First-principles data

compound & case & theory & remark & highest occupied state relative to that of the ferroelectric Pca2_1 phase (anion alignment) [eV] & ΔE$_{CBM}$ vs polar Pca21 phase (anion alignment) [eV] \\
\hline
silicon- and cerium-codoped Hf$_{0.5}$Zr$_{0.5}$O$_{2}$, space group Pbcn (No. 60), cation-site fractions 3.12% Si and 3.12% Ce & fully relaxed Hf$_{15}$Zr$_{15}$SiCeO$_{64}$ supercell, one special quasi-random structure & HSE06 on r²SCAN+rVV10 geometries & not checked against measurements & -0.27 & 0.03 \\
(Al, Cl)-codoped ZrO$_{2}$ in the antipolar Pbca structure (3.12% cation and 1.56% anion substitution, respectively) & fully relaxed Zr$_{31}$AlO$_{63}$Cl supercell, one special quasi-random structure & HSE06 on r²SCAN+rVV10 geometries & not checked against measurements & 0.17 & -0.17 \\
antipolar Pbca-ZrO$_{2}$ with 6.25% of the host cations replaced by germanium and 6.25% by cerium & fully relaxed Zr$_{28}$Ge$_{2}$Ce$_{2}$O$_{64}$ supercell, one special quasi-random structure & HSE06 on r²SCAN+rVV10 geometries & not checked against measurements & 0.15 & -0.01 \\